Calculated properties

| formula | system | theory | remark | ⁷¹Ga NMR quadrupolar coupling parameter C_Q [MHz] |
|---|---|---|---|---|
| a-InGaZnO4 (cooling rate 270 K/ps) | Ga atom (bonded to 5 O at 1.82 to 2.08 Å), non-defective cell, melt-quench realization 5 | LAK on r2SCAN geometries | such values missed their lab check; a learned potential made the glass | -15.5 |